4H-SiC, silicon-site niobium (Nb_{Si}), most stable configuration of each charge state | HSE06 hybrid DFT (remark: not checked against measurements) | relaxation volume in charge state 0 8.4 Å3 | strain derivative of the formation energy in charge state 0 under tensile biaxial strain in the (001) plane -282 meV/% | lowest slope of formation energy vs. tensile strain among defect orientations, uniaxial stress along [100], charge 0 -122 meV/% | dE_f/dε for uniaxial stress ∥ [100] (ε > 0 in tension, q = 0, max. over orientations) -90 meV/%
theta-Al₂O₃ (C2/m), bromine interstitial (Brᵢ), in the most stable geometry along its diffusion pathway | HSE06 hybrid DFT (remark: not checked against measurements) | Ω_rel for q = +1 with E_F at the valence-band maximum 19.0 Å3 | relaxation volume (charge state +1, electron reservoir at the CBM) 26.2 Å3